Simulation summary

- (010)-oriented TiHfSi2 surface [Pmc2_1], film thickness 10.2 Å: DFT-PBEsol work function 4.0 eV
- LiVO3 [C2/c]: DFT-PBE calculated band gap 2.4 eV
- TiSiGe [P2/c], neutral Ti_Si, supercell size: 24 atoms: DFT-PBEsol mean outward shift of the defect site's first shell of neighbours 0.029 Å, largest shift of a host atom 0.141 Å
- In2Zn2Se3S [P4/mmm]: DFT (LDA) formation energy -0.5 eV/atom
- Ga3AlP4 [P-43m]: DFT-PBEsol static dielectric constant 12
- NbPbO3 [Pm-3m]: DFT-PBEsol density of states within about 0.4 eV of the Fermi level 0.388 states/eV per atom
- TiSnSe4 [C2/m], sheet, 3 layers: PBE+D3(BJ) density of states within about 0.2 eV of the Fermi level 0.252 states/eV per atom
- Al3In2As5 [Cm], neutral As_Al (site 3 of 3), supercell size: 30 atoms: PBE0@PBE calculated widest gap near the Fermi level 1.450 eV, calculated gap between filled and empty levels 1.450 eV
- (0001)-oriented trigonal Te surface [P3_221], film thickness 11.9 Å: DFT-PBEsol ionization energy 5.3 eV; vs experiment: Te (P3121): ionisation energy = 4.9 eV (photoemission threshold)
- InNb3 [Pm-3n], neutral In_Nb, supercell size: 32 atoms: DFT-PBEsol mean outward shift of the defect site's first shell of neighbours 0.051 Å, largest shift of a host atom 0.156 Å
- (010)-oriented BiSb3Se2Te4 surface [Cm], film thickness 6.3 Å: PET-OMat-S (machine-learned potential) surface energy 0.3 J/m2
- (11-20)-oriented wurtzite BP surface, film thickness 9.5 Å: HSEsol calculated band gap 1.9 eV; vs experiment: bulk BP (zinc blende, F-43m): band gap = 2.0 eV